{"formula": "FeGe3KO8", "sg": "P-1", "xc": "PBE+U", "lattice constant a [Å]": 7.717, "lattice constant b [Å]": 8.017, "lattice constant c [Å]": 8.524}
{"formula": "Ag2GaTe4V", "sg": "I-4", "xc": "LDA", "lattice constant a [Å]": 6.150, "lattice constant c [Å]": 12.12, "density [g/cm³]": 6.135, "mean distance to the nearest neighbour [Å]": 2.612, "shortest distance from V to its first shell of neighbours [Å]": 2.572, "longest distance from V to its first shell of neighbours [Å]": 2.572}
{"formula": "Mg2N4SiSn", "sg": "I-4", "xc": "PBEsol", "lattice constant a [Å]": 4.711, "lattice constant c [Å]": 8.798, "density [g/cm³]": 4.277, "mean distance to the nearest neighbour [Å]": 1.885, "shortest distance from Sn to its first shell of neighbours [Å]": 2.063, "longest distance from Sn to its first shell of neighbours [Å]": 2.063}
{"formula": "CuInO6Sn2", "sg": "Pmm2", "case": "[001] axis strained uniaxially by -1.2%", "xc": "PBEsol", "lattice constant a [Å]": 3.437, "lattice constant b [Å]": 7.927, "lattice constant c [Å]": 5.043, "density [g/cm³]": 6.186, "mean distance to the nearest neighbour [Å]": 2.001, "shortest distance from Sn to its first shell of neighbours [Å]": 1.953}